First-principles data

Mo2 Ni1 Rh1 (space group #139) by rMS-RPBEl -> mean density of states in a window of roughly ±0.2 eV centred on E_F 0.918 states/eV per atom, average band velocity magnitude at E_F 3.514 10⁵ m/s
Fe4Pt4Ni5 (space group I4/m) by PET-OMat-S (machine-learned potential) -> ΔE_f -0.13 eV per atom
Ba4 Ca5 Sr4 (space group #87), (101) surface plane, 16.5 Å film by r²SCAN -> mean density of states in a window of roughly ±0.2 eV centred on E_F 1.408 states/eV per atom
Cu4 Ga1 Pt1 (space group #164), (11-20) surface plane, 8.3 Å film by optB88-vdW -> mean density of states in a window of roughly ±0.2 eV centred on E_F 0.346 states/eV per atom
Fe1 Ge1 Ta1 (space group #189) by r²SCAN -> mean density of states in a window of roughly ±0.2 eV centred on E_F 0.710 states/eV per atom, G_Hill 106.3 GPa, polycrystalline Young's modulus (Hill) 277.3 GPa, c11 362.2 GPa, c12 161.3 GPa, c13 181.9 GPa
ordered Zr₀.₅Ti₀.₅O₂ (space group #113), (100) surface plane, 7.1 Å film by HSE -> ionization potential 8.61 eV
As2 Pt1 Y2, (11-20) slab, about 8 Å thick (on the ordered crystal's own axes), with Pd for the outermost Pt by HISS -> calculated E_g^dir 0.580 eV
Se2 Te2 Ti1 Zr1 (space group #6), atomically thin sheet, 2 layers by r2SCAN+D3(BJ) -> average nearest-neighbor distance ⟨d_NN⟩ 2.661 Å, z_max − z_min of the atomic positions 10.16 Å, average interlayer spacing 6.519 Å
C1 In2 O1 Y6 (space group #225), neutral point defect Inᵢ, 30-atom cell, from the pure elements by r2SCAN+rVV10 -> formation energy 3.76 eV
ordered Mg₀.₅Cd₀.₅S (space group #33), (100) surface plane, 10.6 Å film by r²SCAN -> ionization potential 6.46 eV
Zr3RhN (space group Cmcm), (110) surface, 6.2 Å film by GGA-PBEsol -> specific surface energy 2.12 J/m2
Ti6AuGa5 (space group Immm), (001) surface, 17.7 Å film by HSE -> calculated bandgap energy 0.00 eV
Ga1 In6 P6 Sn1 (space group #146), far pair by BEEF-vdW (remark: doubtful: it includes the strain energy of another functional's geometry) -> E_int of the pair (< 0 for attraction) -0.373 eV
Ti2CoCu (space group Fm-3m), (110) surface, 6.3 Å film by r²SCAN -> calculated bandgap energy 0.00 eV
In3 Sn1 (space group #123), point defect Ga_{Sn}, 1 in 8 by GGA-PBEsol (remark: doubtful) -> mean density of states in a window of roughly ±0.4 eV centred on E_F 0.458 states/eV per atom
Al3 Ga5 N4 P4 (space group #6), neutral point defect V_{N} (site 2 of 4), 32-atom cell, from the pure elements by MACE-MPA-0 (machine-learned potential) -> formation energy 2.15 eV